Computed values

compound & space group & functional & width of hyperbolic range [eV] & mean interband ε2 from 800 to 2500 nm \\
\hline
Mg-Ag-Al compound Mg$_3$Ag$_2$Al$_7$ & R$\bar{3}$m & DFT (r2SCAN) & 0.00 & 65 \\
Sr-Ga-Sn compound Sr$_5$Ga$_2$Sn$_5$ & C2/m & DFT (r2SCAN) & 0.63 & 19 \\
Ca-In-Ga compound Ca$_3$In$_3$Ga$_8$ & Immm & DFT (r2SCAN) & 0.00 & 45 \\
AsTe3 & R-3m & r2SCAN+rVV10 & 0.00 & 33 \\
Ag-Ga-Sn compound AgGa$_{11}$Sn & C2/m & DFT (r2SCAN) & 0.00 & 120 \\
Sr-Pd-Au compound SrPdAu & Imma & DFT (r2SCAN) & 0.00 & 37 \\
strontium platinum gold arsenide (Sr$_2$Pt$_3$AuAs$_4$) & P$\bar{4}$m2 & DFT (r2SCAN) & 0.00 & 31 \\
gold indium antimonide (Au$_3$InSb) & Cmcm & DFT (r2SCAN) & 0.00 & 34 \\
scandium germanide (ScGe$_2$) & Cmcm & DFT (r2SCAN) & 0.00 & 37 \\
La2Pd4Zn3 & Cmce & DFT (r2SCAN) & 0.00 & 43 \\
Sc-Ru-Ir compound Sc$_4$RuIr & P4/mmm & DFT (r2SCAN) & 0.00 & 30 \\
Ca-Mg-Ag-Zn compound CaMgAgZn$_2$ & Imm2 & DFT (r2SCAN) & 0.00 & 30 \\